According to WC, Ta substituting for Cu in CuCNS [P63mc] (1 in 8) (remark: doubtful: the moment doesn't fit the electron count, so bands are partly filled on this k-mesh) has a total magnetic moment per cell of 1.864 μB and a max. atomic spin moment ms of 0.655 μB. At the PBEsol level, Ta2NbAl2 [P4/mbm] shows an elastic stiffness constant C33 of 267.8 GPa, an elastic stiffness constant C44 of 137.1 GPa, a Poisson's ratio from the Hill-averaged bulk and shear moduli of 0.250, a polycrystalline longitudinal sound velocity of 5.620 km s⁻¹, a vt (polycrystal) of 3.246 km s⁻¹ and a θD from elastic constants of 420.1 K. At the r2SCAN+D3(BJ)-ATM level, Cu2IrBr6 [R-3] (remark: doubtful: it includes the strain energy of another functional's geometry) shows an enthalpy of formation of -0.56 eV/atom. According to HSE06+D3(BJ), a substitutional As impurity at the Se site (next to 3 Hf) in Hf2PtS4Se2 [P3m1] (12.5% As) has a calculated largest Eg near the Fermi energy of 0.453 eV and a calculated ε(lowest unoccupied) − ε(highest occupied) of 0.000 eV. At the HSE06 level, BaCuPS4 [I-4] shows an a-axis length of 6.807 angstrom, a unit cell dimension c of 8.114 angstrom, a density of 3.181 g/cm³, a mean nearest-neighbour distance of 2.244 angstrom and a separation of the closest pair of atoms of 2.056 angstrom. At the r2SCAN level, YSc2N3 [Pmmn] shows an a-axis length of 3.265 angstrom, a b lattice parameter of 4.663 angstrom and a unit cell dimension c of 9.844 angstrom. At the MN12-SX level, ZrTa4C3 [P63/mmc] shows a N(E) within ~0.4 eV of EF of 0.338 states/eV per atom. According to HSE06, neutral H in an interstitial position in cubic potassium copper fluoride (40-atom cell, from the pure elements) (remark: doubtful: it includes the strain energy of another functional's geometry) has an E_f of 2.01 eV. According to r2SCAN, a neutral vacancy on the Ga sublattice (site 2 of 2) in Cu11Ga3 [Pm] (28-atom cell) has a N(E) within ~0.4 eV of EF of 0.290 states/eV per atom. At the PBEsol level, a (110)-oriented surface of ordered Hf1.5Zr0.5Rh [P4/mmm] (9.2 Å film) shows a work function φ of 3.94 eV. According to r2SCAN, a freestanding sheet of thallium oxychloride has an EA of 6.42 eV. At the LDA level, Sc2GeSb2Te7 [P-3m1] shows a calculated largest Eg near the Fermi energy of 0.328 eV and a calculated ε(lowest unoccupied) − ε(highest occupied) of 0.328 eV. According to r2SCAN+SOC, LiTlHgTe2 [C2/m] has a calculated bandgap of 0.77 eV. At the r2SCAN level, Ca substituting for Mg in MgMoN2 [P63/mmc] (1 in 8) shows an a-axis length of 2.926 angstrom, a unit cell dimension c of 10.65 angstrom, an average distance from the dopant site to its 6 nearest neighbors of 2.262 angstrom and a lattice volume change on a per-atom basis of 2.284 %. At the r2SCAN level, a substitutional Ge impurity at the Si site (site 2 of 2) in LuSi2NbO8 [I-4] (1 in 8) shows an a-axis length of 4.731 angstrom, a unit cell dimension c of 10.58 angstrom, an average distance from the dopant site to its 4 nearest neighbors of 1.753 angstrom and a lattice volume change on a per-atom basis of 0.769 %. According to HSE06, a (001)-oriented surface of BaAuGa [P213] (13.8 Å film) has a calculated bandgap of 0.00 eV.